[HSE06 on r2SCAN geometries] Si (silicon) (Fd-3m), Na_i at the 30° Shockley partial, Burgers vector 1/6⟨112⟩, line along ⟨110⟩, glide plane (111), core structure: glide set, with its core atoms paired along the line, one defect per 15.4 Å of line (remark: the same calculation in r2SCAN missed its lab check): dislocation binding energy of the defect with charge +1, positive if attractive = 1.74 eV
[RPBE on PBEsol geometries] W (tungsten) (Im-3m), Ag substituting for W at a ⟨100⟩ edge dislocation, b = ⟨100⟩, ξ ∥ ⟨011⟩, (011) glide plane, defect repeated periodically every 8.9 Å along the line (remark: the same calculation in r2SCAN missed its lab check): defect–dislocation interaction energy, with attraction counted as positive = 1.68 eV